DFT results

Crystal  Space group  System  Functional  Result
GaAlAs2  F-43m  Sn substituting for Al, 25% Sn  PBEsol  length of lattice vector a 11.49 angstrom; average distance from the dopant site to its 4 nearest neighbors 2.631 angstrom; volumetric strain based on volume per atom 3.817 %
Hg2Zn3S5  Cm  neutral Hg-on-Zn antisite (site 2 of 3), 30-atom cell, from the pure elements  PET-OMAD-S (machine-learned potential)  ΔE_f 1.23 eV